Calculations on an O atom (bonded to C; one of 3 alike) of intact adsorbed dicobalt hexacarbonyl tert-butylacetylene on HfO2(-111) (monoclinic, hydroxylated, 2.3 terminal OH nm⁻² + 2.3 bridging OH nm⁻²) (0.76 nm⁻² coverage) with r2SCAN+rVV10 yield an O–C bond length of 1.14 Å and a height h above the top non-H atom of the adsorbate-free slab of 4.4 Å.
Calculations on an O atom (bonded to C, and to 3 Co of the surface) of intact adsorbed CF3COOH on bare (0001)-oriented cobalt surface (1.19 nm⁻² coverage) with r2SCAN+rVV10 yield an O–C bond length of 1.38 Å, a distance from O to the nearest surface Co atom of 1.99 Å, a d_max(O–Co_surf) of 2.23 Å and a height h above the top non-H atom of the adsorbate-free slab of 1.5 Å.
Calculations on an O atom (in C5H7O2, which has no bond to the surface; bonded to C; accepting 3 H bonds from N; one of 2 alike) of reacted acetylacetone (enol) (split into C5H7O2 (with no bond to the surface) and H (on N)) on β-Si3N4(10-10) with 4.5 NH2 and 4.5 NH per nm² (coverage 0.76 per nm²) with r2SCAN+rVV10 (remark: other products may be lower) yield an O–C bond length of 1.25 Å, a shortest H-bond length H···A (accepted from N) of 2.03 Å and a height h above the top non-H atom of the adsorbate-free slab of 0.3 Å.